crystal & space group & case & method & remark & E$_{form}$ [eV] \\
\hline
trigonal Te & P3$_1$21 & neutral F interstitial defect, 27-atom cell, from the pure elements & GGA-PBE & doubtful & -1.41 \\
GaAlAs2 & P1 & neutral As-on-Ga antisite (site 3 of 3), 24-atom cell, from the pure elements & PET-OMAD-S (machine-learned potential) & - & 1.85 \\
TiSiC2 & P3m1 & neutral Ti vacancy (site 3 of 4), 48-atom cell, from the pure elements & SevenNet-0 (machine-learned potential) & - & 7.27 \\
monoclinic In$_3$As$_2$Sb & Pm & neutral As monovacancy (site 4 of 4), 24-atom cell, from the pure elements & GGA-PBE & - & 2.07 \\
HfMoC & P3m1 & neutral Hf vacancy, 27-atom cell, from the pure elements & PET-OMat-S (machine-learned potential) & - & 4.64 \\
hexagonal ScRuP & P-62m & neutral antisite P on the Ru sublattice, 27-atom cell, from the pure elements & GGA-PBE & doubtful: it includes the strain energy of another functional's geometry & 1.49 \\
rhombohedral Mg$_2$TiGeO$_6$ & R3 & neutral antisite Ti on the Mg sublattice (site 2 of 2), 40-atom cell, from the pure elements & GGA-PBEsol & - & 0.91 \\
Cu2ZnHfS4 & I-4 & neutral Cu-on-Hf antisite, 32-atom cell, from the pure elements & GGA-PBEsol & - & 3.93 \\